harmonic transition-state theory on rev-vdW-DF2 run on reaction Rh(hfac)(CO)2* + O* → Rh(CO)2* + CF3C(O)2CHC(CF3)O* on Rh(111) precovered with 7.6 O per nm², 1.57 nm² cell, hfac: hexafluoroacetylacetonate (remark: this method missed its lab check on clean surfaces' barriers; the layer rearranges into a higher form than its reference, and a lower one may exist; the layer has a lower arrangement that the search missed; the search may have missed a lower arrangement of the layer; the barrier may be too low, as DFT didn't follow the whole path; DFT didn't follow the whole path; may be too fast, as any rise to the separated fragments isn't counted) finished: common logarithm of the rate constant of the forward reaction in s⁻¹ per site, at 200 °C and unit coverages = -7.3, common logarithm of the rate constant of the forward reaction in s⁻¹ per site, at 300 °C and unit coverages = -4.0, common logarithm of the rate constant of the forward reaction in s⁻¹ per site, at 400 °C and unit coverages = -1.6